DFT results

diamond cubic Si [Fd-3m], N on Si's site next to Sn on Si's site, in its lowest form at each charge by DFT-HSE06 => relaxation volume (charge 0) -12.1 Å³, slope of the formation energy with tensile biaxial strain in the (001) plane (charge 0) 93 meV/%, slope of the formation energy with tensile strain under uniaxial stress along [110] (charge 0, minimum over orientations) 2 meV/%, slope of the formation energy with tensile strain under uniaxial stress along [110] (charge 0, maximum over orientations) 85 meV/%